First-principles data

According to r²SCAN, an In atom (bonded to 5 O; 3.55 Å from the defect) at an O vacancy (charge 0; the missing O was bonded to 2 In and 1 Ga; nearest metals Ga at 1.6 Å, In at 1.7 Å, In at 2.5 Å, In at 3.5 Å and In at 3.5 Å) in amorphous InGaZnO<sub>4</sub> generated with a cooling rate of 270 K/ps (remark: such values missed their lab check, which had only other elements; a learned potential made the glass) has a quadrupole coupling C_Q of ¹¹⁵In of 171 MHz and a field-gradient asymmetry η of 0.88.